First-principles data

compound; space group; case; method; remark; result
TaNiGa; P31m, no. 157; tin substitutional on gallium, substituted fraction x = 1/9; r²SCAN+SOC; -; density of states within about 0.4 eV of the Fermi energy 0.560 states/eV per atom
Zr4SnPN2; P-6m2, no. 187; -; SevenNet-0 (machine-learned potential); -; bulk elastic modulus 152 GPa
NaCdSb; P4/nmm, no. 129; aluminum substitutional on cadmium, substituted fraction x = 1/8; DFT-r2SCAN; doubtful; ΔE_sub 0.59 eV
V2W5; C2/m, no. 12; -; DFT-PBEsol; without LO-TO splitting; highest optical phonon frequency at Γ 309 cm⁻¹
CaLa2Zn (001) surface; Immm, no. 71; 12.3 Å thick film; mBEEF; -; density of states within about 0.2 eV of the Fermi energy 1.320 states/eV per atom
Sc9In3O2; P-3m1, no. 164; nitrogen substitutional on oxygen, substituted fraction x = 1/4; DFT-r2SCAN; -; "cell parameter a 6.320 Å; lattice constant c 7.761 Å; average bond length at the dopant site (6 nearest neighbors) 2.202 Å; volumetric strain based on volume per atom 0.267 %"
InGaS3; P61; Cd substituting for In, 1 in 6; DFT-PBEsol; -; "total spin moment per cell 1 μ_B; maximum local spin moment 0.199 μ_B"
MgZrAuAg; F-43m; neutral Zr vacancy, 32-atom cell, from the pure elements; DFT-r2SCAN; -; defect formation energy 1.59 eV